The band of the Mo-Cl stretch of Cl bonded to Mo (one mode per cell) at the reacting site after the step O-MoCl4* + AlMe3 → O-MoMeCl3* + AlMe2Cl (earlier: MoCl5 binds at O-H and loses Cl as HCl) on (101)-oriented alpha-cristobalite SiO2 with 4.9 Q3 Si-OH surface sites per nm² (supercell cross-section 1.6 nm²) was studied in DFT (PBEsol) (remark: not checked against measurements; the product may have lower forms; less sure, as it couples to atoms that were held), where its infrared intensity (per cell, field normal to the surface) equals 14 km/mol. TS-4 in the hydrolysis of GeO2 in pure water, modelled as Ge-O bond cleavage in the Ge(OH)3-OGe(OH)3 cluster (4 further explicit waters, in pure water, associative path; at this point: Ge-O breaks) was studied in ωB97M-V/SMD//B3LYP-D4, where its Ge-O Wiberg bond order (bond to the leaving group) equals 0.12, its intrinsic atomic orbital charge on the central Ge equals 1.77 e and its intrinsic atomic orbital charge on the leaving O equals -0.85 e. A Zn atom (neighbours O at 2.04, 2.06, 2.09, 2.16 and 2.19 Å; nearest metal Ga at 2.93 Å; 5.68 Å from the defect) at an O vacancy holding one H (charge 0; as H on metal; the missing O was bonded to 2 Ga and 1 Zn; nearest metals Ga at 1.8 Å, Ga at 2.0 Å, Zn at 2.4 Å, Ga at 3.6 Å and Ga at 3.6 Å) in gallium zinc oxide (amorphous, 2 Ga per 1 Zn) was studied in DFT (r2SCAN) (remark: not checked against measurements; a learned potential made the glass; it may ionize in a larger cell; the isotropic part lacks core polarization; this form is never the stable one in HSE06), where its isotropic ⁶⁷Zn hyperfine coupling equals 40.5 MHz, its principal ⁶⁷Zn hyperfine value (smallest in size) equals 39.5 MHz, its principal ⁶⁷Zn hyperfine value (middle in size) equals 40.0 MHz and its principal ⁶⁷Zn hyperfine value (largest in size) equals 42.1 MHz. Within PBEsol on rescaled r2SCAN geometries, (0001) cleavage with W replacing Ru atoms at the fracture plane in Ru (#194) (tungsten sheet concentration 3.95/nm², equivalent to 1 in every 4 primitive planar cells, neutral supercell, split at an interlayer distance of 2.13 Å) (remark: the same calculation in r2SCAN missed its lab check) is found to have a change in the relaxed work of separation per W atom (its segregation energy from the crystal to the new surface, negative if it embrittles) of 0.14 eV and a relative change in the relaxed work of separation (from the pure crystal's) of 1.5 %. Within DFT (r2SCAN), antipolar orthorhombic (Pbca) Hf0.5Zr0.5O2 with Ba on 3.12% of the cation sites and compensating vacancies on 1.56% of the O sites (clamped to the polar phase's (111) plane at 0% biaxial strain, in its own lowest orientation, one quasi-random Zr16Hf15BaO63 cell) (remark: not checked against measurements) is found to have a shortest edge of the pseudocubic cell of 5.046 Å, a middle edge of the pseudocubic cell of 5.115 Å and a longest edge of the pseudocubic cell of 5.280 Å. Within DFT (r2SCAN), Cr_Si in sinoite (Si2N2O) (spin magnetic moments of 1 and 2 μB in charge states +1 and 0, respectively) (remark: such barriers missed their lab check, and real ones can be far lower) is found to have a classical capture barrier from the configuration-coordinate curves (hole capture at charge 0) of 0.00 eV and a Marcus capture barrier (hole capture at charge 0) of 0.01 eV. An Al atom (bonded to 6 O at 1.85 to 2.09 Å; 3.0 Å into the amorphous Al2O3 from the electrode's outer plane) in a stack of Mo(110)/amorphous Al2O3/Mo(110) stack was studied in DFT (r2SCAN) (remark: one small model of the interface; the stack has a lower, rebuilt form), where its Bader charge of Al (ground state) equals 2.60 e and its gain of electrons on the atom with a core hole (in the bands within about 1 eV of the Fermi level) equals 0.02. the gas-phase dissociative electron attachment e⁻ + SnCl3(OSiH3) → SnCl3⁻ + SiH3O was studied in CCSD(T)//ωB97X-D3(BJ) (remark: not checked against measurements), where its thermochemical threshold energy at 0 K equals -0.15 eV. An O atom (bonded to 3 In; 2.92 Å from the defect) at an O vacancy holding one H (charge +1; as H on metal; the missing O was bonded to 2 In and 2 Zn; nearest metals Zn at 1.9 Å, In at 2.2 Å, In at 2.3 Å, Zn at 2.7 Å and In at 3.8 Å) in amorphous In-Zn oxide (In:Zn = 5:1) was studied in DFT (r2SCAN) (remark: such values missed their lab check; a learned potential made the glass), where its quadrupole coupling C_Q of ¹⁷O equals 4.39 MHz and its field-gradient asymmetry η equals 0.74. Within r2SCAN + T-matrix and Boltzmann transport, Co_Zn in GaInZnO4 (#160) (ordered approximant, q = +1 defect with 4 unpaired e⁻, 1E20 defects/cc, free-carrier scattering not included) (remark: this method missed its lab check on dopants that give free carriers; the defect's scattering is probably a little low; leaves out scattering by the defect's spin or reorientation; the change in the bonds probably reaches beyond the atoms calculated; the real, disordered material conducts heat much less well) is found to have a mean phonon-defect scattering rate from the force-constant change alone (0.5 THz) of 0.0035 ns⁻¹, a mean phonon-defect scattering rate from the force-constant change alone (1 THz) of 0.072 ns⁻¹, a mean phonon-defect scattering rate from the force-constant change alone (1.5 THz) of 0.61 ns⁻¹, a mean phonon-defect scattering rate from the force-constant change alone (2 THz) of 3.2 ns⁻¹, a mean phonon-defect scattering rate from the force-constant change alone (3 THz) of 31 ns⁻¹ and a mean phonon-defect scattering rate from the force-constant change alone (4 THz) of 22 ns⁻¹. Within r2SCAN+rVV10, an O atom (in C4H10AlO3; bonded to 2 O) of the adsorbed product of the step O-AlEt2* + O3 → O-AlEt(CH2CH2-OOOH)* (earlier: AlEt3 monomer binds at O-H and loses Et as C2H6) on hydroxylated (0001) surface of α-Al2O3 with a bridging OH density of 15.3 nm⁻² (adsorbate coverage of 0.73 per nm²) (remark: the product may have lower forms) is found to have a shortest bond length O-O of 1.42 Å, a longest bond length O-O of 1.45 Å and a height above the adsorbate-free surface's top heavy atom of 3.1 Å. Within harmonic transition-state theory on r2SCAN+rVV10//rev-vdW-DF2, the reaction Co(iPr-amd)2* → Co(CH3CH(CH3)NC(CH2)NCH(CH3)CH3)(iPr-amd)* + H* on Si-terminated CoSi2(111) precovered with 6.1 H per nm² (1.49 nm² cell, iPr-amd: N,N'-diisopropylacetamidinate) (remark: the same calculation in rev-vdW-DF2 missed its lab check on clean surfaces' barriers; may be too fast, as any rise to the separated fragments isn't counted; may be bound too weakly, as this method favours another spin) is found to have a log10 of the forward rate constant in s⁻¹ (200 °C) of 5.1, a log10 of the forward rate constant in s⁻¹ (300 °C) of 6.4 and a log10 of the forward rate constant in s⁻¹ (400 °C) of 7.4. Within binary-encounter-Bethe (BEB) theory on Hartree-Fock orbitals with an ωB97M-V threshold, gaseous SeCl(OtBu) (name: (tert-butoxo)chloroselenium) (remark: not checked against measurements) is found to have an electron-impact ionization rate coefficient (Maxwellian electrons, kT = 2 eV) of 4.6e-16 m³/s, an electron-impact ionization rate coefficient (Maxwellian electrons, kT = 3 eV) of 3.5e-15 m³/s, an electron-impact ionization rate coefficient (Maxwellian electrons, kT = 5 eV) of 2.3e-14 m³/s and an electron-impact ionization rate coefficient (Maxwellian electrons, kT = 10 eV) of 1.2e-13 m³/s. Within LAK on r2SCAN geometries, an O atom (bonded to 4 Zn; 3.60 Å from the defect) at an O vacancy holding one H (charge -1; as H on metal; the missing O was bonded to 1 Ga and 2 Zn; nearest metals Ga at 1.5 Å, Zn at 1.5 Å, Zn at 1.9 Å, Zn at 3.1 Å and Zn at 3.2 Å) in gallium zinc oxide (amorphous, 1 Ga per 5 Zn) (remark: such values missed their lab check; a learned potential made the glass; it may ionize in a larger cell; metals trap two of the electrons, and in HSE06 such forms are almost never as stable as charge +1; the sign means little, as η is near 1) is found to have a quadrupole coupling C_Q of ¹⁷O of 2.46 MHz. Ag_Ta in Ta4N3 (#139) (B1-derived structure with ordered vacancies, energetically preferred inequivalent site) was studied in DFT (r2SCAN) (remark: not checked against measurements; the ideal crystal is unstable in this method), where its solution energy (against bulk Ag and bulk Ta) equals 2.71 eV. a regular As-As bond with added H and F near the interface of Al2O3 on As-terminated In0.5Ga0.5As(001) (d = 1.2 Å into In0.5Ga0.5As, interface 1: upper As-term. In0.5Ga0.5As(001)/Al2O3) was studied in DFT (r2SCAN) (remark: one site in one model; shallow levels aren't counted; includes a wider rearrangement of the stack), where its stable charge across the gap of In0.5Ga0.5As equals 0.00 e.